amorphous multicomponent oxide with In, Ga and Zn cations in a mole ratio of 3:2:1, O atom (bonded to 2 In and 1 Ga at 1.91 to 2.09 Å), pristine, quenched model 6; LAK on r2SCAN geometries (remark: such values missed their lab check; a learned potential made the glass); NQCC C_Q for ¹⁷O 5.30 MHz
amorphous Ga-Zn-O with Ga:Zn = 1:2, O atom (bonded to 3 Ga; 2.96 Å from the defect) at an O vacancy with one H 3.8 Å away (charge -1; as H on metal; the missing O was bonded to 2 Ga and 1 Zn; the metals nearest to the vacant site are Zn at 1.7 Å, Ga at 1.8 Å, Zn at 2.1 Å, Zn at 2.4 Å and Zn at 2.8 Å); LAK on r2SCAN geometries (remark: such values missed their lab check; a learned potential made the glass; metals trap two of the electrons, and in HSE06 such forms are almost never as stable as charge +1); NQCC C_Q for ¹⁷O 5.66 MHz
Ga2O3 with an amorphous structure, O atom (bonded to 2 Ga at 1.79 to 1.83 Å), pristine, quenched model 5; r2SCAN with semicore states (remark: such values missed their lab check; a learned potential made the glass); NQCC C_Q for ¹⁷O 5.51 MHz
amorphous In-Zn-O with In:Zn = 1:5, O atom (bonded to 4 Zn at 1.93 to 2.04 Å), pristine, quenched model 5; r2SCAN with semicore states (remark: such values missed their lab check; a learned potential made the glass; the sign means little, as η is near 1); NQCC C_Q for ¹⁷O -2.55 MHz